First-principles data

According to HSE06, Al2 Ca1 Se4 (I422) has a theoretical band-gap energy of 3.73 eV.

According to r2SCAN, MgRuAgSi (F-43m) has a mean free path of electrons at 300 K of 5.562 nm.